First-principles data

HSE06@PBE predicts that trigonal Al$_4$TeSe$_2$S in P3m1 has a calculated energy band gap of 1.30 eV. r²SCAN gives rhombohedral MgTiO$_3$ in R3m a calculated energy band gap of 2.90 eV. When MgTiO3 (R-3) is measured, the band gap is 3.7 eV (298 K). HSE06@PBE predicts that monoclinic Si$_5$GeN$_8$ in Pm (-2.4% uniaxial strain along [010]) has a calculated energy band gap of 5.60 eV. rev-vdW-DF2 predicts that Pd3Au3Sb2 in R-3m has a calculated energy band gap of 0.00 eV. LDA predicts that orthorhombic HfZrMo$_2$Si$_2$ in Pmc2$_1$ (+1.6% biaxial strain in the (001) plane, other dimensions held) has a calculated energy band gap of 0.00 eV. PBE+D3(BJ) gives InVP2I2 in Pm, no. 6 (remark: doubtful: the gap is so narrow that the bands may be crossed or inverted) a calculated energy band gap of 0.05 eV. LDA predicts that tetragonal TiNb$_3$Co$_8$ in P$\bar{4}$m2 has a calculated energy band gap of 0.00 eV. WC gives SiGe in Cm (+1.6% biaxial strain in the (010) plane) a calculated energy band gap of 0.30 eV. Experiment gives Si0.5Ge0.5 (alloy, amorphous) an optical gap of 1.45 eV (film, hydrogenated a-Si,Ge:H, about 50 at.% Ge, glow discharge, Tauc plot). PBE0@PBE predicts that an isolated sheet of PbSnO$_2$ (+1.6% biaxial strain in its plane) has a calculated energy band gap of 3.90 eV. LDA predicts that KNaCl2 in P-3m1 (+0.75% biaxial strain in the (0001) plane) has a calculated energy band gap of 4.95 eV. r2SCAN0 gives tetragonal AgI in P4/nmm (+1.5% biaxial strain in the (001) plane) a calculated energy band gap of 3.21 eV. Experimentally, unstrained AgI (phase not stated) has a band gap of 2.8 eV (298 K). HSE03 predicts that monoclinic TiSe$_2$O$_6$ in P2$_1$/c (+3% biaxial strain in the (100) plane) has a calculated energy band gap of 3.75 eV.